Computed values

spin-polarised G0W0@r²SCAN (with PBE+U's spin-orbit coupling added) predicts that CsNiO2 (I-42d) (start: r²SCAN) has a spin–orbit-corrected G₀W₀(r²SCAN) bandgap of 1.66 eV, an exchange splitting of the conduction band edge from G0W0 on top of r2SCAN including spin-orbit coupling of 0.00 eV and an onset of unoccupied d states measured from the conduction band bottom (G0W0+SOC, r2SCAN starting point) of 0.00 eV.